DFT results

r2SCAN meta-GGA run on Ru2Ir3Zn (110) surface in P4/mmm, 11.5 Å thick film finished: calculated band gap = 0.00 eV
r2SCAN meta-GGA run on Zr3In2Al (110) surface in P4/mmm, 4.4 Å thick film finished: calculated band gap = 0.00 eV
HSE06 hybrid DFT run on BaAu2P4 (100) surface in Fddd, 4.9 Å thick film finished: calculated smallest direct gap = 0.679 eV
HSE06 hybrid DFT run on MgMn2Cl6 in C2/m, two-dimensional structure, 2L (remark: not the ground state) finished: net moment = 1.11 μB/atom
BEEF-vdW run on UBC in Cmcm, neutral H interstitial, 24-atom cell finished: density of states within about 0.4 eV of the Fermi level = 1.261 states/eV per atom
HSE06 hybrid DFT run on low-temperature orthorhombic sodium cyanide in Pmmn finished: volume = 16.2 Å³/atom
DFT (PBEsol) run on Pd12In3Sn in P4/mmm, cadmium on the indium site (site 1 of 2), site fraction 1/6 finished: substitution energy = 0.84 eV
r2SCAN meta-GGA run on lithium azide (LiN3) in C2/m, magnesium on the lithium site, site fraction 1/12 finished: calculated widest gap near the Fermi level = 3.597 eV, calculated gap between filled and empty levels = 0.000 eV
HISS+SOC run on BeTlBr3 in C2/m, (001) surface, 5.4 Å film finished: ionization energy = 7.68 eV
HSE03 run on Ir2Cu3Al5 in C2/m finished: calculated band gap = 0.00 eV
HSE06 hybrid DFT run on Sr2Sn2SeS3 in Cm finished: energy of mixing from SrSnS2 and SrSnSe2 in the Cm structure = -5.703 meV/atom
TASK run on Ta3CrSe8 in P-6m2 (remark: not the ground state) finished: largest spin moment on one atom = 3.234 μB
rMS-RPBEl run on Sc3As2Se (100) surface in Immm, 7.6 Å thick film (remark: doubtful: it includes the strain energy of another functional's geometry) finished: surface energy = 1.14 J/m2
PET-OMat-S (machine-learned potential) run on YAgIn5 in P4/mmm, copper on the silver site, site fraction 1/4 finished: substitution energy = 0.11 eV
r2SCAN+D4 run on Cd2Zn2S3Se (11-20) surface in R3m, 8.0 Å thick film finished: electron affinity = 3.91 eV
r2SCAN+D3(BJ)-ATM run on Ti3WAl2 in P4/mmm, neutral He interstitial, 24-atom cell, from the pure elements finished: defect formation energy = 3.62 eV